Calculated properties

HgCd2S2Se (Imm2, #44) by DFT (PBEsol) → K0 58 GPa
ZnSc2O (R3m) by DFT (PBEsol) → K0 103 GPa
BaMg2As2 (I4/mmm, #139) by DFT (PBEsol) → K0 44 GPa
MgHfIrRh (F-43m, #216) by HSE06 hybrid DFT → K0 188 GPa
ordered AlP0.2Sb0.8 (R3m, #160) by vdW-DF2 → K0 45 GPa
YTiMoIr2 (I-4m2, #119) by DFT (PBEsol) → K0 181 GPa
TiVCo2Bi2 (P-4m2, #115) by DFT (PBEsol) → K0 136 GPa
magnesium gallium selenide (MgGa2Se4) (R-3m, #166) by rev-vdW-DF2 → K0 34 GPa
Hf2PdAu3 (P4mm) by DFT (PBEsol) → K0 182 GPa
ordered AlAs0.75Sb0.25 (Amm2, #38) by DFT (PBEsol) → K0 66 GPa
CaZn2GaSi (I4mm) by DFT (PBEsol) → K0 73 GPa
WMo2Cr (F-43m) by DFT (PBEsol) → K0 287 GPa
ZnAl4As4Se (R3m, #160) by PET-OMat-S (machine-learned potential) → K0 64 GPa
Zn2BiS (R-3m) by DFT (PBEsol) → K0 69 GPa
InAl4AsSb4 (R3m, #160) by PET-OMat-S (machine-learned potential) → K0 48 GPa
AuGeBi (P3m1, #156) by PET-OMat-S (machine-learned potential) (remark: doubtful: it relaxed to a cell whose proportions differ from the given one's by over 8%) → K0 45 GPa
BaCaCdSb2 (Cmc21, #36) by PET-MAD-S 1.6 (machine-learned potential) → K0 36 GPa
Hf3TaCN3 (Pmm2, #25) by PET-OMAD-S (machine-learned potential) → K0 269 GPa
Co2ZnGe2 (P-3m1, #164) by SevenNet-l3i5 (machine-learned potential) → K0 131 GPa
In4Al3As2Sb5 (R3m) by MACE-MPA-0 (machine-learned potential) → K0 46 GPa
ScPd6Sb (P4/mmm, #123) by DFT (PBEsol) → K0 175 GPa
InGa5P6 (R3, #146) by DFT (PBEsol) → K0 81 GPa
BaAg2SiS4 (I-42m) by DFT (PBEsol) → K0 57 GPa
ordered FeSn0.5Ge0.5 (P4/mmm, #123) by vdW-DF3-opt1 → K0 181 GPa
Na2SrBiF (P4/mmm, #123) by DFT-LDA → K0 39 GPa
MgZn3Se2STe (Pm) by DFT (PBEsol) → K0 58 GPa
TiNb2TaC4 (Pmm2) by DFT (PBEsol) → K0 314 GPa
Ti5TaAl2C4 (P3m1, #156) by SevenNet-l3i5 (machine-learned potential) → K0 169 GPa
Lu2HfO5 (C2/c, #15) by SevenNet-l3i5 (machine-learned potential) → K0 159 GPa
Ge3C (P-3m1) by GFN1-xTB (tight binding) → K0 95 GPa
Y3InO (Pm-3m, #221) by BEEF-vdW → K0 81 GPa
aluminum monoxycarbide (Al2CO) (P-4m2, #115) by MACE-MPA-0 (machine-learned potential) → K0 174 GPa